{"formula": "CuCd2GaTe4", "sg": "I-42m, tetragonal", "xc": "HSE06", "calculated electronic band gap [eV]": 1.3}
{"formula": "Li2AlNbO5", "sg": "P4/nmm, tetragonal", "xc": "HSE06", "calculated electronic band gap [eV]": 5.2}